Computed values

Crystal & Space group & System & Method & Remark & Result \\
\hline
In$_2$GaSb$_2$As & P3m1 & - & PBEsol & metallic, and in good metals electrons carry most of the heat; the lattice part leaves out scattering by electrons, so may be too high & lowest optical phonon frequency at Γ (imaginary shown as negative) 32.17 cm^-1; Tr(κ$_L$)/3 at 300 K 9.687 W/m-K; κ$_L$ (⊥ c, 300 K) 10.32 W/m-K; κ$_L$,c(300 K) 8.417 W/m-K; directionally averaged lattice thermal conductivity at 300 K without isotope scattering 9.736 W/m-K \\
Ti$_2$NiAu & P4mm & biaxially strained by +2.4% in the (100) plane & r²SCAN & - & lowest optical phonon frequency at Γ (imaginary shown as negative) 115.4 cm^-1 \\
InAlSSe & Pm & - & PET-MAD-S 1.6+D3(BJ) (machine-learned potential) & - & lowest optical phonon frequency at Γ (imaginary shown as negative) 47.20 cm^-1 \\
Cd$_4$Bi & P$\bar{3}$m1 & - & PET-OMat-S (machine-learned potential) & - & lowest optical phonon frequency at Γ (imaginary shown as negative) 18.13 cm^-1 \\
Ca3Mg2Cu2P4 & P-3m1 & - & r²SCAN & - & lowest optical phonon frequency at Γ (imaginary shown as negative) 76.34 cm^-1 \\
Sc$_3$InYN$_5$ & Imm2 & - & PBE0 & - & lowest optical phonon frequency at Γ (imaginary shown as negative) 104.9 cm^-1 \\
Ti$_2$Rh & I4/mmm & [001] axis strained uniaxially by -2% & r²SCAN & - & lowest optical phonon frequency at Γ (imaginary shown as negative) 176.5 cm^-1 \\
BaGa2Te4 & Cccm & on the lattice of SrGa2Te4 & HSE06 & - & lowest optical phonon frequency at Γ (imaginary shown as negative) 27.38 cm^-1 \\
TiPt$_2$In & Fm$\bar{3}$m & - & r²SCAN & - & lowest optical phonon frequency at Γ (imaginary shown as negative) 32.71 cm^-1 \\
Y$_4$Se$_3$SCl$_4$ & Fmm2 & under +1.5% shear between [100] and [001] & PET-MAD-S 1.6+D3(BJ) (machine-learned potential) & - & lowest optical phonon frequency at Γ (imaginary shown as negative) 61.84 cm^-1 \\
Pb$_7$SnS$_8$ & Fm$\bar{3}$m & - & PET-OMat-S (machine-learned potential) & - & lowest optical phonon frequency at Γ (imaginary shown as negative) -58.68 cm^-1 \\
Hf$_2$S & P6$_3$/mmc & - & optPBE-vdW & - & lowest optical phonon frequency at Γ (imaginary shown as negative) 75.58 cm^-1 \\
K$_2$AgSbO$_4$ & I$\bar{4}$ & biaxially strained by +1% in the (001) plane & r²SCAN & - & lowest optical phonon frequency at Γ (imaginary shown as negative) -27.14 cm^-1 \\
MgTe & R$\bar{3}$m & +1% biaxial strain parallel to (0001), zero out-of-plane strain & MACE-MPA-0+D3(BJ) (machine-learned potential) & - & lowest optical phonon frequency at Γ (imaginary shown as negative) 61.65 cm^-1 \\
TaRh$_2$B$_4$ & Immm & [001] axis strained uniaxially by +0.75% & r²SCAN & - & lowest optical phonon frequency at Γ (imaginary shown as negative) 111.5 cm^-1 \\
Ca$_2$MgNAs & P4/mmm & - & PBEsol & - & lowest optical phonon frequency at Γ (imaginary shown as negative) 56.02 cm^-1 \\
PdAu$_2$Zn$_2$ & R$\bar{3}$m & P = 1.5 GPa & PBEsol & - & lowest optical phonon frequency at Γ (imaginary shown as negative) 98.86 cm^-1 \\
NaRbS & P4$_2$/mmc & - & PBEsol & - & lowest optical phonon frequency at Γ (imaginary shown as negative) -47.01 cm^-1 \\
BaIrGa2 & R-3m & - & PET-OMat-S (machine-learned potential) & - & lowest optical phonon frequency at Γ (imaginary shown as negative) 63.65 cm^-1 \\
In$_3$Te$_4$ & R$\bar{3}$m & biaxially strained by +0.5% in the (0001) plane & rVV10 & - & lowest optical phonon frequency at Γ (imaginary shown as negative) 14.61 cm^-1 \\
3R-WS$_2$ & - & under +2.4% shear between [11$\bar{2}$0] and [1$\bar{1}$00] & HSE06+D3 & - & lowest optical phonon frequency at Γ (imaginary shown as negative) 307.5 cm^-1 \\
RhPdZnAl & P4mm & - & r²SCAN & - & lowest optical phonon frequency at Γ (imaginary shown as negative) 124.0 cm^-1 \\
Ag$_3$Ga & Pm$\bar{3}$m & biaxially strained by +1.6% in the (111) plane & vdW-DF3-opt1 & - & lowest optical phonon frequency at Γ (imaginary shown as negative) 78.31 cm^-1 \\
YCuSnS3 & P21/m & - & PBEsol & - & lowest optical phonon frequency at Γ (imaginary shown as negative) 44.09 cm^-1; average ε$_∞$ 10.27; zero-frequency electronic refractive index (directional average) 3.205 \\